r2SCAN meta-GGA predicts that Y(CH3ON)2(HCO2)3 (space group C2, No. 5) has a root mean square displacement (RMSD) of Y along the crystallographic a axis at 298 K of 0.085 angstrom, a u_rms(Y) along b at 298 K of 0.101 angstrom, an rms thermal displacement of Y atoms parallel to c at 298 K of 0.096 angstrom, a root mean square displacement (RMSD) of C along the crystallographic a axis at 298 K of 0.146 angstrom, a u_rms(C) along b at 298 K of 0.146 angstrom and an rms thermal displacement of C atoms parallel to c at 298 K of 0.135 angstrom. r2SCAN+rVV10 gives Cs2Li2US4 (space group C2/m) an EFG tensor eigenvalue V_zz for Cs of -7.79 ×10²¹ V/m², a Cs-site field-gradient asymmetry parameter of 0.03, an absolute value of the nuclear quadrupole coupling constant of cesium of 0.646 MHz, a highest Cs NQR frequency of 0.138 MHz, an EFG tensor eigenvalue V_zz for Li of 0.055 ×10²¹ V/m² and a Li-site field-gradient asymmetry parameter of 0.94. r2SCAN meta-GGA predicts that Zr3Fe2Ir (space group P4/mmm) has an EFG tensor eigenvalue V_zz for Ir of -11.7 ×10²¹ V/m², an Ir-site field-gradient asymmetry parameter of 0.00, an absolute value of the nuclear quadrupole coupling constant of iridium of 232 MHz and a highest Ir NQR frequency of 116 MHz. r2SCAN with spin–orbit coupling gives Cr3C (space group Pnma) a MAE density of 0.15 MJ/m³ and an anisotropy energy E_ani of 0.012 meV per magnetic atom. r2SCAN+U gives CrRuO4 (space group Cmmm, No. 65) an elastic anisotropy (universal index) of 5.6. r2SCAN+rVV10 gives KBa2O (space group Cmme) an intraband plasma frequency of 1.91 eV, a Fermi velocity v_F (rms) of 3.78 ×10⁵ m/s, an electrical resistivity times electron MFP of 54.2 ×10⁻¹⁶ Ω m², a minimum plasma energy ħω_p of 1.08 eV, an ω_p,max of 2.34 eV and a resistivity–mean free path product along the best axis of 35.0 ×10⁻¹⁶ Ω m². r2SCAN meta-GGA gives TiVS2 (space group Pmma, No. 51) a Néel point of 511 K, a θ_CW of -283 K and a smallest spin wave velocity of 27 km/s. r2SCAN meta-GGA predicts that recoil-free γ-ray resonance absorption by gold-197 in NbPd2Au (space group Pmmn, No. 59) has a quadrupolar splitting for Au of 1.42 mm/s, an EFG tensor eigenvalue V_zz for Au of 12.6 ×10²¹ V/m² and an Au-site field-gradient asymmetry parameter of 0.61. r2SCAN meta-GGA gives recoil-free γ-ray resonance absorption by iridium-193 in TiFeIr2 (space group P4/mmm, No. 123) a quadrupolar splitting for Ir of 2.66 mm/s, an EFG tensor eigenvalue V_zz for Ir of 16.7 ×10²¹ V/m² and an Ir-site field-gradient asymmetry parameter of 0.47. r2SCAN with HSE06 band edges predicts that the point defect Sr_i in SrMgGe (space group Pnma, No. 62) (under the most favorable growth conditions for the defect) (remark: further charges may be stable) has a formation energy in the +2 charge state with the Fermi level at the valence band maximum of 2.98 eV, a formation energy in the +1 charge state with the Fermi level at the valence band maximum of 3.35 eV and a formation energy in the 0 charge state with the Fermi level at the valence band maximum of 3.73 eV. r2SCAN+rVV10 predicts that recoil-free γ-ray resonance absorption by gold-197 in C12H20AuN3Se (space group P-1, No. 2) has a quadrupolar splitting for Au of -7.41 mm/s, an EFG tensor eigenvalue V_zz for Au of -69.4 ×10²¹ V/m² and an Au-site field-gradient asymmetry parameter of 0.19. r2SCAN with spin–orbit coupling predicts that Ni4Pt (space group Imma) has a MAE density of 0.84 MJ/m³, an anisotropy energy E_ani of 0.076 meV per magnetic atom, a magnetic anisotropy field H_K of 3.0 T, a dimensionless magnetic hardness (κ) of 1.47 and a theoretical (BH)_max of 97 kJ/m³. r2SCAN+rVV10 gives monolayer HfSe2 on W(111) a change in vacuum level upon adsorption of the 2D material of 0.537 eV. r2SCAN with spin–orbit coupling predicts that LiSrMoF6 (space group P312) has a Mo orbital moment for magnetization along the c axis of -0.071 μB and a m_orb(Mo) for M ∥ [1 −1 0] of -0.066 μB. r2SCAN+rVV10 predicts that Cu(HSeO3)2 (space group P21/c, No. 14) (at T = 300 K) has a four-phonon scattering as a percentage of all scattering of heat-carrying phonons of 13 and a percentage contribution of tunneling to thermal conductivity of 13. r2SCAN meta-GGA predicts that CaHgSi (space group Cmcm, No. 63) has an EFG tensor eigenvalue V_zz for Hg of -11.8 ×10²¹ V/m² and a Hg-site field-gradient asymmetry parameter of 0.81.